1. rhombohedral K₂CdSnBr₆ (R3, no. 146): GGA-PBEsol directional harmonic mean hole mass ⟨1/m_h*⟩⁻¹ 0.741 m_e, Voigt–Reuss–Hill shear modulus 6.70 GPa, VRH-averaged elastic modulus E 18.40 GPa, C11 37.27 GPa, C12 23.98 GPa
2. monoclinic ruthenium tetraoxide (RuO₄) (C2/c, no. 15), -1% isotropic strain within the (001) plane: rev-vdW-DF2 (remark: doubtful) directional harmonic mean hole mass ⟨1/m_h*⟩⁻¹ 4.411 m_e
3. Li4HgP2 (R-3m): r²SCAN directional harmonic mean hole mass ⟨1/m_h*⟩⁻¹ 0.620 m_e
4. trigonal Ga₇AlTeSe₇ (P3m1, no. 156): BEEF-vdW directional harmonic mean hole mass ⟨1/m_h*⟩⁻¹ 0.282 m_e
5. trigonal In₂Al₆As₇P (P3m1, no. 156): r²SCAN directional harmonic mean hole mass ⟨1/m_h*⟩⁻¹ 0.289 m_e
6. tetragonal Mg₂Zn₂SeTe₃ (P4̄m2, no. 115): AK13 directional harmonic mean hole mass ⟨1/m_h*⟩⁻¹ 0.548 m_e, median ħω of optical transitions 6.193 eV
7. tetragonal CuAuAl₂S₄ (I4̄, no. 82), at p = 2 GPa: MVS directional harmonic mean hole mass ⟨1/m_h*⟩⁻¹ 1.198 m_e
8. monoclinic Tl₅Br₄I (C2/m, no. 12), +1.5% isotropic strain within the (001) plane: GGA-PBEsol (remark: doubtful) directional harmonic mean hole mass ⟨1/m_h*⟩⁻¹ 0.360 m_e
9. B7NP6 (I-4m2): r²SCAN directional harmonic mean hole mass ⟨1/m_h*⟩⁻¹ 0.303 m_e
10. BaTeF6 (C2): GGA-PBEsol (remark: doubtful) directional harmonic mean hole mass ⟨1/m_h*⟩⁻¹ 3.428 m_e
11. orthorhombic BaCaHgP₂ (Cmc2₁, no. 36): AM05 directional harmonic mean hole mass ⟨1/m_h*⟩⁻¹ 0.236 m_e
12. rhombohedral Mg₄ZnSe₅ (R3̄m, no. 166): r²SCAN directional harmonic mean hole mass ⟨1/m_h*⟩⁻¹ 0.623 m_e